Calculations on the (N_{O} + Sr_{Hf}) complex in polar orthorhombic hafnium oxide (space group Pca21) (charge 0, spin 1/2, on the O site with 3 Hf at a mean 2.10 Å, about C1 symmetry, nucleus: O with 3 Hf at 1.99 to 2.18 Å, 2.72 Å from the atom with the most spin) with r2SCAN on HSE06 geometries (remark: the electron may be partly the host's own) yield a ¹⁷O quadrupole coupling constant of 0.99 MHz and a local spin population from Voronoi analysis of 0.019 electrons.
Calculations on Al on Ge's site next to Si on Ge's site in rutile GeO2 (space group P42/mnm) (charge 0, spin 1/2, about Cs symmetry, nucleus: O with 2 Ge at 1.85 to 1.87 Å and 1 Al at 1.91 Å, 2.7 Å from the atom with the most spin, mean of 2 alike) with r2SCAN on HSE06 geometries yield a ¹⁷O quadrupole coupling constant of 6.32 MHz and a local spin population from Voronoi analysis of 0.037 electrons.
With r2SCAN on HSE06 geometries, we obtain for the (Nb_{Zr} + Sr_{Zr}) complex in monoclinic zirconia (space group P21/c) (charge -2, spin 1/2, about C1 symmetry, nucleus: O with 3 Zr at 2.07 to 2.34 Å and 1 Nb at 2.29 Å, 2.29 Å from the atom with the most spin) (remark: the sign means little, as η is near 1) a ¹⁷O quadrupole coupling constant of -1.19 MHz.
With PBEsol on HSE06 geometries, we obtain for the (Hf_{Al} + V_{Al}) complex in sapphire (alumina) (charge -1, spin 1/2, about C1 symmetry, nucleus: O with 4 Al at 1.86 to 2.02 Å, 2.5 Å from the atom with the most spin) (remark: the sign means little, as η is near 1) a ¹⁷O quadrupole coupling constant of 0.88 MHz.